Simulation summary

Calculations on monoclinic MoO2(010) deposited on rhombohedral Al2O3(0001) with r2SCAN+rVV10 yield a minimum distance across the interface d_min of 1.86 Å and an interfacial dipole of 0.17 eV.
With r2SCAN+rVV10, we obtain for hcp Lu(10-11) deposited on monoclinic Y2SiO5(10-1) a minimum distance across the interface d_min of 2.17 Å and an interfacial dipole of 1.44 eV.
With r2SCAN+rVV10, we obtain for rock-salt TbAs(100) deposited on cubic GaN(110) a minimum distance across the interface d_min of 2.37 Å and an interfacial dipole of -0.60 eV.
With r2SCAN+rVV10, we obtain for Fddd TiGe2(111) on Fddd Sc2Te3(001) a minimum distance across the interface d_min of 2.66 Å and an interfacial dipole of -0.15 eV.
Calculations on rock-salt NdS(100) deposited on monoclinic Y2SiO5(10-1) with r2SCAN+rVV10 yield a minimum distance across the interface d_min of 2.40 Å and an interfacial dipole of 0.31 eV.
Calculations on F-43m BeTe(100) on I-42d ZnGeAs2(100), fit 2 with r2SCAN+rVV10 yield a closest atomic contact across the interface of 2.23 Å.
Calculations on cubic Fe(110) deposited on cubic IrP3(110) with r2SCAN+rVV10 yield a minimum distance across the interface d_min of 2.16 Å and an interfacial dipole of 0.69 eV.
Calculations on cubic TiN(100) deposited on orthorhombic MgB4(001) with r2SCAN+rVV10 yield a minimum distance across the interface d_min of 2.28 Å and an interfacial dipole of -1.88 eV.
Calculations on F-43m GaSb(100) on I-42d ZnSnAs2(100), fit 3 with r2SCAN+rVV10 yield a closest atomic contact across the interface of 2.45 Å.
With r2SCAN+rVV10, we obtain for tetragonal Sr2Nb5O9(001) deposited on trigonal Pr2O2S(0001) a minimum distance across the interface d_min of 2.17 Å and an interfacial dipole of 0.05 eV.
With r2SCAN+rVV10, we obtain for trigonal PtSe2(0001) deposited on rhombohedral CaCN2(11-20) a minimum distance across the interface d_min of 3.02 Å and an interfacial dipole of 0.63 eV.
Calculations on cubic RuAl(111) deposited on trigonal ZrS2(0001) with r2SCAN+rVV10 yield a minimum distance across the interface d_min of 2.16 Å and an interfacial dipole of -0.69 eV.
With r2SCAN+rVV10, we obtain for Fd-3m YPt2(111) on P-3m1 HfS2(0001) a minimum distance across the interface d_min of 2.33 Å and an interfacial dipole of -1.44 eV.
Calculations on AuCu3-type TmIn3(111) deposited on cubic ZrO2(111) with r2SCAN+rVV10 yield a minimum distance across the interface d_min of 2.12 Å and an interfacial dipole of -0.02 eV.
Calculations on cubic Cu3Au(100) deposited on trigonal HfS2(0001) with r2SCAN+rVV10 yield a minimum distance across the interface d_min of 2.25 Å and an interfacial dipole of -0.61 eV.
With r2SCAN+rVV10, we obtain for P63/mcm Zr5Si3(10-10) on F-43m YNiSb(110) a minimum distance across the interface d_min of 2.61 Å and an interfacial dipole of 0.29 eV.